The recoil ejection of SiF from the surface of Si0.5Ge0.5(100)-(2×1), with one H on each dimer atom, then modified (H replaced by F: 0.8 per nm²) (kick along the outward normal to the group SiF as a whole, which has 2 Si-Si and 1 Si-Ge bonds to the surface and whose Si lies 1.57 Å below the highest atom, 1.22 nm² cell at 0 K, one trajectory after a recoil of 8.598 eV) was studied in r²SCAN molecular dynamics, where its peak restoring force on the SiF group equals 4.52 eV/Å, its Δz(SiF) at peak force equals 0.98 angstrom, its ejection angle from the surface normal as the SiF clears the surface equals 29 deg, its lateral KE of the ejected SiF as it comes clear equals 0.28 eV, its kinetic part of the SiF rovibrational energy at escape equals 0.11 eV and its kinetic energy in the slab upon escape of the SiF species equals 0.59 eV.
Within r²SCAN molecular dynamics, the recoil ejection of SiF from the surface of Cl-capped Si(111) (one Cl per first-layer Si) functionalized with 0.9 F per nm² by displacement of Cl (T = 0 K, supercell area 1.15 nm², one trajectory following a 7.732 eV outward normal recoil of the whole SiF species, with its Si atom 2.07 Å deeper than the topmost atom and 3 Si–Si bonds to the surface) is found to have a peak restoring force on the SiF group of 4.55 eV/Å, a Δz(SiF) at peak force of 1.03 angstrom, an ejection angle from the surface normal as the SiF clears the surface of 3 deg, a lateral KE of the ejected SiF as it comes clear of 0.00 eV, a kinetic part of the SiF rovibrational energy at escape of 0.01 eV and a kinetic energy in the slab upon escape of the SiF species of 0.69 eV.